Computed values

NaYGeO4 (Pnma) by r2SCAN → volume 13.8 A^3/atom
K2Ra2V3F12 (P3m1) by r²SCAN+rVV10 (remark: the magnetic order is undecided) → site magnetic moment (max.) 2.20 μ_B, magnetic polarization J 0.12 T, energy change from FM to the most stable non-FM ordering -124 meV per magnetic atom
HNbS2 (P63/mmc, hexagonal) by PBE → density 3.66 g/cm3, formation energy with respect to competing phases -17 meV per atom, atomization energy per atom 4.71 eV per atom
Ca3MgO8Si2 (P21/c, monoclinic) by HSE06 → ΔEf -3.09 eV per atom [measured: formation enthalpy -4564.3 kJ/mol (298 K)]